DFT results

LC-ωPBE-D3(BJ)/SMD//B3LYP-D4 run on cleavage of the Si–H bond in SiH2(SiH3)-H (Si cluster model) by aqueous OH⁻, 3 added explicit waters, c(etchant) = 1 mol/L, along the associative path (remark: this method missed its lab check) finished: Gibbs energy of activation at 25 °C taken as the largest increase from the reactants or any preceding minimum = 72.2 kJ/mol, decadic logarithm of the Eyring–Polanyi rate per bond in s⁻¹ at 25 °C with etchant at 1 mol dm⁻³ = 0.1
ωB97M-V/C-PCM//B3LYP-D4 run on aqueous GeF3-H + F⁻ reaction (Ge–H scission), 3 added explicit waters, c(etchant) = 1 mol/L, along the associative path (remark: this method missed its lab check; no saddle was found, so a constrained structure stands in for it) finished: first transition-state free energy with respect to infinitely separated reactants (germanium–oxygen bond formation and hydrogen transfer, 25 °C) = 48.6 kJ/mol
ωB97M-V//r2SCAN+rVV10 run on SiH3 adsorbed on clean Si(100)-(2×2), primitive cell, buckled dimers, coverage 0.85 per nm², reacted: split into SiH (on Si) and 2 × H (on Si), 2 Si-H bonds opened (remark: the same calculation in r2SCAN+rVV10 missed its lab check; other products may be lower) finished: adsorption energy of the reacted state relative to the gas-phase molecule (negative if exothermic) = -3.70 eV
r2SCAN+rVV10//rev-vdW-DF2 run on SiH3SiH(ads) → SiH3(ads) + SiH(ads) on CoSi2(111) with Si termination (remark: not checked against measurements) finished: ΔE of reaction with adsorbates at infinite separation = -0.94 eV
DFT (r2SCAN) run on amorphous In-Ga-Zn-O (In:Ga:Zn = 2:2:1), O atom (bonded to 1 In and 2 Ga at 1.85 to 2.21 Å), pristine, quenched model 2 (remark: such values missed their lab check; a learned potential made the glass) finished: ¹⁷O quadrupole coupling constant (C_Q) = 5.15 MHz, quadrupolar asymmetry = 0.22
ωB97M-V//ωB97X-D3(BJ) run on CHFCl2⁺ → CFCl2⁺ + H (gas phase) (remark: not checked against measurements) finished: dissociation energy at 0 K = 0.96 eV
binary-encounter-Bethe (BEB) theory on Hartree-Fock orbitals with an ωB97M-V threshold run on gaseous Si(NMe2)3(OEt), name: tris(dimethylamino)(ethoxy)silane (remark: not checked against measurements) finished: electron-impact total ionization cross section (TICS) at 8 eV = 0.0227 Å², electron-impact total ionization cross section (TICS) at 10 eV = 0.479 Å², electron-impact total ionization cross section (TICS) at 12 eV = 1.34 Å², electron-impact total ionization cross section (TICS) at 15 eV = 3.51 Å², electron-impact total ionization cross section (TICS) at 20 eV = 10.0 Å², electron-impact total ionization cross section (TICS) at 30 eV = 20.5 Å²
r2SCAN ΔSCF run on amorphous HfO2/amorphous SiO2 stack sandwiched between TiN(001) electrodes with 1.7 additional oxygen atoms/nm², O atom (bonded to 2 Si at 1.59 to 1.64 Å with an angle of 143°; 3.4 Å into the amorphous SiO2 from the electrode's outer plane) in a stack (remark: atoms' shifts narrowly missed their lab check; one small model of the interface; the shift's zero is unsure by a few tenths of an eV; includes this model's interface dipole) finished: O 1s XPS chemical shift referenced to the average binding energy of amorphous HfO2 sites 3 to 5.5 Å from the metal = 1.16 eV
rev-vdW-DF2//r2SCAN+rVV10 run on Si0.5Ge0.5(100)-2×1 with one H per dimer atom, post-replacement of 0.8 H/nm² with Cl, reaction H(surface) + 1/2 Cl2(g) → Cl(surface) + 1/2 H2(g), 1.23 nm² surface cell (remark: r2SCAN+rVV10 missed its lab check on metals; one random arrangement of the alloy) finished: mean energy of reaction for building up this coverage from zero = -1.72 eV
HSE06 (partly with r2SCAN force constants) + T-matrix and Boltzmann transport run on InP, O replacing P, 1E20 defects/cc, defect charge -1, free-carrier scattering off (remark: the same calculation in r2SCAN missed its lab check on dopants that give free carriers; the defect's scattering is probably a little low; from a small supercell, whose images affect the defect strongly) finished: κ_L (300 K, defect IFC perturbation only) = 28.7 W m-1 K-1
DFT (r2SCAN) run on (40-41) twin plane in WC-type WC (remark: not checked against measurements; a lower structure may exist) finished: excess energy of the grain boundary per unit area = 3.264 J/m^2, grain-boundary free volume per unit area = 0.15 angstrom
ωB97M-V//ωB97X-D3(BJ) run on gas-phase electron-impact dissociative ionization CF3CF2CH3 + e⁻ → CH3⁺ + C2F5 + 2e⁻, parent molecule: 1,1,1,2,2-pentafluoropropane finished: thermochemical threshold at 0 K = 14.01 eV
DFT (r2SCAN) run on amorphous InGaZnO4 of low density (5.24 g/cm³), O atom (bonded to 1 In, 1 Ga and 2 Zn; 2.53 Å from the defect) at an O vacancy holding one H (charge +1; as H on metal; the missing O was bonded to 2 Ga and 1 Zn; nearest metals Ga at 1.8 Å, Zn at 2.0 Å, Ga at 2.7 Å, Zn at 3.1 Å and Zn at 3.6 Å) (remark: not checked against measurements; a learned potential made the glass; without the cell's charged background, about 0.2 eV higher per unit of positive charge; with the core hole its sign may differ) finished: O 1s binding energy shift in the initial-state approximation, relative to the O mean in the pristine film = 0.56 eV, initial-state oxygen 1s core-electron binding energy minus that of the same atom without the defect = 0.44 eV
HSE06 on HSE06+D3(BJ) geometries run on amorphous SiO2 on monolayer MoS2, O atom (bonded to 2 Si at 1.62 to 1.63 Å with an angle of 133°; 7.9 Å into the amorphous SiO2 from the interface) in a stack (remark: one small model of the interface) finished: ground-state O partial charge from intrinsic atomic orbitals = -0.92 e
transition-state theory on rev-vdW-DF2//r2SCAN+rVV10 run on pristine Mo(110), reaction MoOCl4 → MoCl4* + O* at a full inhibitor layer of butanethiol (bound by BuSH → C4H9S* + ½ H2; 5.9 per nm²), surface cell area 1.54 nm², p = 10 Pa (remark: not checked against measurements; each molecule is taken to wait as the bound ion; from a constrained structure, not a true saddle; the adsorbed precursor is ionized, so this holds only at about one per cell; the inhibitors move aside, over an unknown barrier; the top may be a constrained point on the way into the layer; with estimated vibrations) finished: Arrhenius activation energy E_a with the adsorbed state as initial state, T = 400 °C = 1.45 eV, log10 of the rate constant from the adsorbed state in s⁻¹ at 400 °C = 1.3, log10 of the forward rate per site in s⁻¹ at 400 °C, ignoring the reverse reaction = 0.0
DFT (PBEsol) run on monoclinic Hf0.5Zr0.5O2 (P21/c) alloyed with Lu and Ta at 6.25% and 6.25% of the metal sites, respectively, zero pressure, one Hf14Zr14Lu2Ta2O64 SQS (remark: not checked against measurements) finished: average high-frequency dielectric constant ε_∞ = 5.15
r2SCAN+rVV10 run on Si,C-codoped wurtzite Al0.75Sc0.25N with 4.17% of the cation sites occupied by Si and 4.17% of the anion sites by C, zero pressure, one Al34Sc12Si2C2N46 SQS, single-domain state (remark: not checked against measurements) finished: stress-form piezoelectric constant (e33) = 2.41 C/m², stress-form piezoelectric constant (e31) = -0.74 C/m², stress-form piezoelectric constant (e15) = -0.25 C/m², effective piezoelectric stress coefficient e31,f of a clamped film = -2.03 C/m²
DFT (r2SCAN) run on W (space group Im-3m), stretched along [100] with all other stress components relaxed to a constant 4 GPa hydrostatic pressure, stress and strain in excess of their hydrostatic values finished: length of the most stretched W–W bond at 0% tensile strain = 3.154 angstrom, length of the most stretched W–W bond at 1% tensile strain = 3.186 angstrom, length of the most stretched W–W bond at 2.5% tensile strain = 3.233 angstrom, length of the most stretched W–W bond at 5% tensile strain = 3.312 angstrom, length of the most stretched W–W bond at 7.5% tensile strain = 3.391 angstrom, length of the most stretched W–W bond at 10% tensile strain = 3.470 angstrom
r2SCAN+rVV10 run on H-covered 4H-SiC(000-1) with bilayer steps, band of the Si-H stretch of SiH3 bonded to Si (3 modes per cell) at the reacting site after the step SiH2(g) + H* → SiH3* (at a surface Si atom at a step's edge; with very narrow terraces), 2.6 nm² cell (remark: not checked against measurements; the product may have lower forms) finished: I_IR per cell (E ⊥ surface) = 47 km/mol
transition-state theory on r2SCAN+rVV10 run on pristine Ru(0001), reaction HfCp(NMe2)3 → C11H22HfN3* + H* (by C-H scission; HfCp(NMe2)3 = (cyclopentadienyl)tris(dimethylamido)hafnium) at a full inhibitor layer of methanesulfonic acid (bound by MeSO3H → CH3SO3* + ½ H2; 5.7 per nm²), surface cell area 1.57 nm², p = 10 Pa (remark: not checked against measurements; a higher saddle may lie on the way; a product has no bond to the surface, and might desorb; an inhibitor lifts off the surface, over an unknown barrier; includes a rearrangement of the surface; the inhibitors move aside, over an unknown barrier; with estimated vibrations) finished: log10 of the rate constant of the reverse reaction in s⁻¹ at 250 °C = 3.4
DFT (r2SCAN) run on amorphous In-Ga-Zn-O (In:Ga:Zn = 10:1:1), In atom (neighbours O at 2.17, 2.18, 2.18, 2.23, 2.25 and 2.27 Å; nearest metal In at 3.08 Å; 4.69 Å from the defect) at an O vacancy (charge +1; the missing O was bonded to 3 In; nearest metals In at 2.0 Å, In at 2.2 Å, In at 2.3 Å, In at 3.1 Å and In at 3.6 Å) (remark: not checked against measurements; a learned potential made the glass; it may ionize in a larger cell; this method's Ga and In couplings were 30 to 70% too small in two measured radicals; the isotropic part lacks core polarization; this form is never the stable one in HSE06) finished: ¹¹⁵In Fermi contact hyperfine coupling = 143 MHz, smallest-magnitude principal value of the ¹¹⁵In hyperfine tensor = 142 MHz, intermediate-magnitude principal value of the ¹¹⁵In hyperfine tensor = 143 MHz, ¹¹⁵In HFCC (largest-magnitude principal component) = 145 MHz
HSE06 ΔSCF on r2SCAN+rVV10 geometries run on gaseous bis(hexafluoroacetylacetonato)palladium (Pd(hfac)2), O atom (bonded to C and Pd; one of 4 alike), isolated molecular species (remark: its lab check passed, but lacked some of these elements) finished: vacuum-referenced O 1s core-level binding energy calibrated against one experimental peak = 538.97 eV, O 1s CLS relative to O coordinated to 2 H in an isolated H2O molecule = -0.93 eV
transition-state theory with Eckart tunneling on PW6B95-D3(BJ)//ωB97X-D3(BJ) run on the gas-phase protolysis Ir(acac)(cod) + HCl → Ir(cod)Cl + Hacac, Hacac: acetylacetone (enol), acac: acetylacetonate, cod: 1,5-cyclooctadiene (remark: the same calculation in ωB97M-V missed its lab check on rates) finished: log₁₀ of the second-order rate constant (cm³ molecule⁻¹ s⁻¹) in the infinite-pressure limit at 100 °C = -18.8, log₁₀ of the second-order rate constant (cm³ molecule⁻¹ s⁻¹) in the infinite-pressure limit at 200 °C = -17.6, log₁₀ of the second-order rate constant (cm³ molecule⁻¹ s⁻¹) in the infinite-pressure limit at 300 °C = -16.8, log₁₀ of the second-order rate constant (cm³ molecule⁻¹ s⁻¹) in the infinite-pressure limit at 400 °C = -16.2
DFT (r2SCAN) run on alpha-quartz SiO2 (space group P3221), S on O's site next to interstitial H, charge -1, atom: Si with 1 H at 1.48 Å, 3 O at 1.64 to 1.66 Å and 1 S at 2.40 Å, 1.5 Å from the defect finished: QTAIM atomic charge of Si in the ground state = 3.09 e, Si Bader charge variation ΔQ with respect to the perfect lattice = -0.14 e
transition-state theory on rev-vdW-DF2//r2SCAN+rVV10 run on clean (100)-oriented TiN surface, reaction [C5H4N]* + Ru(tmm)(CO)3 → [C5H4N]Ru(tmm)(CO)2* + CO (Ru(tmm)(CO)3 = tricarbonyl(trimethylenemethane)ruthenium) at a full inhibitor layer of pyridine (bound by pyridine → C5H4N* + ½ H2; 4.5 per nm²), less one molecule per cell,, surface cell area 1.78 nm², p = 10 Pa (remark: not checked against measurements; from a constrained structure, not a true saddle; with estimated vibrations) finished: log10 of the rate constant from the adsorbed state in s⁻¹ at 250 °C = -34.7
BEEF-vdW on rescaled rev-vdW-DF2 geometries run on substitutional B at a top-layer Al site of the Al/Ni-terminated NiAl(110) surface (remark: the same calculation in rev-vdW-DF2 missed its lab check on pure metals) finished: ΔE for host + BH3(g) → host with B in place of one Al + 3/2 H2(g) + Al(s) = 1.27 eV, segregation energy relative to the equivalent site 4.2 Å below the surface (negative if this site is favored) = -0.05 eV
LAK on r2SCAN geometries run on amorphous In-Ga-Zn-O (In:Ga:Zn = 4:2:3), Ga atom (bonded to 4 O at 1.83 to 1.92 Å), pristine, quenched model 6 (remark: such values missed their lab check; a learned potential made the glass) finished: ⁷¹Ga quadrupolar coupling constant C_Q = 20.4 MHz
PBE0-D3(BJ)/SMD//B3LYP-D4 run on splitting of Si(OSiH3)(OH)2-OSiH3 (SiO2 model cluster) at the Si–O bond by H2O2 (its O–O bond remaining unbroken) under aqueous conditions, 3 added explicit waters, c(etchant) = 1 mol/L, along the associative path (remark: this method missed its lab check) finished: Gibbs energy ΔG of the post-reactive complex relative to the reactants at infinite separation (25 °C) = 46.8 kJ/mol
B3LYP-D4/C-PCM run on third transition state in the aqueous cleavage of the Hf-O bond of Hf(OH)3-OAl(OH)2(H2O) (a cluster model of doped or mixed HfO2) by HF2⁻, 3 further explicit waters, etchant at 1 mol/L, a path on which the metal first binds the new group; at this point: Hf-O breaks finished: Hf–O distance to the leaving group = 3.441 angstrom, magnitude of the unstable-mode frequency = 91 cm^-1
PBEsol on r2SCAN geometries run on amorphous Al2O3 between TaN(001) electrodes with 4.8 more O per nm², O vacancy (2.0 Å into the amorphous Al2O3 from the electrode's outer plane; nearest its centre are Al at 1.6 Å, Ta at 2.0 Å and O at 2.6 Å) in a stack (remark: atoms' shifts narrowly missed their lab check; one small model of the interface; the stack has a lower, rebuilt form; a lower structure may be missing) finished: defect-induced initial-state Al 2p core-level shift for one atom 1.6 Å from the defect center = 0.20 eV, defect-induced initial-state Ta 4f core-level shift for one atom 2.0 Å from the defect center = -0.41 eV, defect-induced initial-state O 1s core-level shift for one atom 2.6 Å from the defect center = 0.15 eV, defect-induced initial-state O 1s core-level shift for one atom 2.7 Å from the defect center = 0.05 eV, defect-induced initial-state N 1s core-level shift for one atom 2.8 Å from the defect center = 0.34 eV, initial-state N 1s BE shift due to the defect for the atom with the lower of 2 distinct values 3.0 Å from its center = 0.02 eV
PBE0-D3(BJ)//ωB97X-D3(BJ) run on electron-impact ion-pair formation from gas-phase ZnH(NiPr2) yielding ZnH⁻ and rearranged NiPr2⁺ (remark: not checked against measurements) finished: thermochemical threshold at 0 K = 7.33 eV
rev-vdW-DF2//r2SCAN+rVV10 run on amorphous TiO2 with 4.1 OH per nm², carrying the product of O-H* + MoO2Cl2 → O-MoO2Cl* + HCl, H2 adsorbed, 1.46 nm² cell (remark: not checked against measurements; one patch of a glass that a learned potential made; the precursor's own reaction is doubtful) finished: molecular ΔE_ads (negative for binding) = -0.04 eV